Simulation summary

Formula, System, Functional, Remark, Result
N2O adsorbed on a bare TiN(100) slab, "coverage 0.86 × 10¹⁴ cm⁻², molecular state", rev-vdW-DF2, "at best metastable, as a reacted form is lower in r2SCAN+rVV10", shortest bond from adsorbate N to surface Ti 1.97 Å
"Al(NMe2)3 adsorbed on hydroxylated anatase TiO2(001), with 4.7 terminal OH per nm²", "coverage 0.78 × 10¹⁴ cm⁻², molecular state", r²SCAN+rVV10, "the real surface's reconstruction is left out; at best metastable, as a reacted form is lower in r2SCAN+rVV10", "shortest bond from adsorbate N to surface Ti 2.29 Å; shortest bond from adsorbate Al to surface O 1.84 Å; shortest hydrogen bond (O-H···N, from the surface's H to the acceptor) 1.66 Å; largest change in Al-N bond length on adsorption 0.143 Å; largest change in C-N bond length on adsorption 0.036 Å; largest change in C-H bond length on adsorption -0.010 Å"
W(NtBu)2(NMe2)2 adsorbed on bare C54-TiSi2(001), "coverage 0.64 × 10¹⁴ cm⁻², molecular state", rev-vdW-DF2, "partly dissociated, with a bond stretched by over 18%; the thin slab distorts; the surface is metastable, as it has a lower form; a bond of the surface opens", shortest bond from adsorbate N to surface Ti 1.91 Å